| formula | space group | case | functional | surface formation energy [J/m^2] |
|---|---|---|---|---|
| NaMoSbO$_5$ | P2$_1$/c, no. 14 | (100) surface, outermost layer O, subsurface Na | DFT (r2SCAN) | 0.53 |
| SrNiSn$_3$ | I4mm, no. 107 | (100) surface, outermost layer SrNiSn$_3$, subsurface SrNiSn$_3$ | DFT (r2SCAN) | 0.63 |
| La$_3$Cu$_2$Sn$_2$ | Immm, no. 71 | (101) surface, outermost layer half a layer of La, subsurface La and Sn | DFT (r2SCAN) | 1.05 |
| Bi$_2$Ir$_2$O$_7$ | Fd$\bar{3}$m, no. 227 | (100) surface, outermost layer half a layer of Bi$_2$Ir$_2$, subsurface O | DFT (r2SCAN) | 1.31 |
| YRh$_3$C | Pm$\bar{3}$m, no. 221 | (111) surface, outermost layer half a layer of C, subsurface YRh$_3$ | DFT (r2SCAN) | 1.86 |
| Ca2NF | Fd-3m | (100) surface, ending in Ca over NF | DFT (r2SCAN) | 0.69 |
| Cu2Sb-type MnFeAs | - | (100) surface, outermost layer half a layer of MnFeAs, subsurface MnFeAs | DFT (r2SCAN) | 1.32 |
| Rb2PuO2Cl4 | C2/m | (110) surface, ending in Cl over Rb | r²SCAN+rVV10 | 0.23 |
| Ta$_3$SiC$_2$ | P6$_3$/mmc, no. 194 | (10$\bar{1}$0) surface, outermost layer 0.5 Si (out of TaSi), subsurface Ta (out of TaC), C (out of TaC), TaSi$_{0.5}$ (out of TaSi) and TaC | DFT (r2SCAN) | 1.74 |
| CsC$_2$O$_2$ | C2/m, no. 12 | (100) surface, outermost layer Cs, subsurface 2 O | DFT (r2SCAN) | 0.15 |
| TiIrP | Pnma | (001) surface, ending in Ti over P | DFT (r2SCAN) | 2.27 |
| GaAlSe$_3$ | Cc, no. 9 | (010) surface, outermost layer AlSe$_2$, subsurface Ga$_2$Se$_2$ | r²SCAN+rVV10 | 0.58 |
| CsCl-type RuSi | Pm-3m | (111) surface, ending in half a plane of Ru over Si | DFT (r2SCAN) | 2.13 |
| ordered Hf$_{0.25}$Zr$_{0.75}$O$_2$ | P$\bar{1}$, no. 2 | (112) surface, outermost layer 2 O, subsurface 2 O and 2 O | DFT (r2SCAN) | 1.19 |
| CaAu3Al7 | R-3c | (10-11) surface, ending in half a plane of AuAl over Al | DFT (r2SCAN) | 1.26 |
| Cu$_3$Si | Pm$\bar{3}$m, no. 221 | (111) surface, outermost layer Cu$_3$Si, subsurface Cu$_3$Si | DFT (r2SCAN) | 1.20 |
| AgBiF$_4$ | I4$_1$/amd, no. 141 | (110) surface, outermost layer 2 F, subsurface AgBi | DFT (r2SCAN) | 0.45 |
| BiCuOTe | P4/nmm, no. 129 | (100) surface, outermost layer BiCuOTe, subsurface BiCuOTe | DFT (r2SCAN) | 0.36 |
| Ba$_2$Sn$_3$O$_8$ | C2/m, no. 12 | (100) surface, outermost layer Ba, subsurface O | DFT (r2SCAN) | 0.64 |
| Y$_2$RhSi$_2$ | C2/m, no. 12 | (20$\bar{1}$) surface, outermost layer Y, subsurface YSi | DFT (r2SCAN) | 1.10 |
| SmPt2Si2 | P4/nmm | (101) surface, ending in half a plane of Sm over PtSi | DFT (r2SCAN) | 1.49 |
| rhombohedral LaGaO$_3$ | - | (10$\bar{1}$1) surface, outermost layer half a layer of LaO, subsurface O | DFT (r2SCAN) | 1.49 |
| westerveldite (FeAs) | - | (101) surface, outermost layer As, subsurface Fe$_2$As | DFT (r2SCAN) | 1.05 |
| Ag4OF2 | C2/m | (310) surface, ending in Ag over F, Ag and O | DFT (r2SCAN) | 0.44 |
| GdNi$_3$ | R$\bar{3}$m, no. 166 | (0001) surface, outermost layer half a layer of Ni, subsurface Gd | DFT (r2SCAN) | 1.55 |
| SrAl$_2$SiO$_3$N$_2$ | P2$_1$2$_1$2$_1$, no. 19 | (011) surface, outermost layer O, subsurface SrO | DFT (r2SCAN) | 2.02 |
| alpha-LaS2 | P21/c | (100) surface, ending in S over La | DFT (r2SCAN) | 0.59 |
| monoclinic VTe2 | C2/m | (40-1) surface, ending in Te over Te, V, Te and V | r²SCAN+rVV10 | 0.41 |
| InAsS | P2$_1$/m, no. 11 | (001) surface, outermost layer S, subsurface In | r²SCAN+rVV10 | 0.60 |
| ordered W$_{0.75}$Mo$_{0.25}$ | Fm$\bar{3}$m, no. 225 | (110) surface, outermost layer W$_3$Mo, subsurface W$_3$Mo | DFT (r2SCAN) | 3.41 |
| Ti$_4$NiIr$_3$ | I4/mmm, no. 139 | (114) surface, outermost layer Ti$_4$NiIr$_3$, subsurface Ti$_4$NiIr$_3$ | DFT (r2SCAN) | 1.76 |
| Zr3O | R-3c | (11-23) surface, ending in half a plane of O over 3 Zr | DFT (r2SCAN) | 1.82 |